Computed values

[HSE06] Ca2Cs2Br5Cl (Amm2, No. 38) (remark: doubtful: it includes the strain energy of another functional's geometry): energy of mixing from CsCaCl3 and CsCaBr3 in the P4/mbm structure = 0.188 meV/atom